Calculated properties

1. PbHgBa [C2/m], +3% biaxial strain in the (001) plane: r2SCAN energy relative to the unstrained cell 11.50 meV/atom, mean in-plane stress, positive in tension 1.836 GPa
2. Zr<sub>2</sub>Si<sub>4</sub>C<sub>3</sub>Ge<sub>3</sub> [P3m1]: LDA formation energy 0.11 eV/atom